Calculated properties

According to r²SCAN, Ag2ZnSiS4 (Pc) has a mass density of 4.36 g/cm^3, an energy relative to the most stable decomposition products of -15 meV/atom and a cohesive energy per atom of 3.58 eV/atom. As measured, it has a density of 4.366 g/cm³ (monoclinic, calculated from X-ray cell).
At the r²SCAN level, LiNi$_4$Ge$_2$ (No. 136) shows a bulk modulus B of 141 GPa.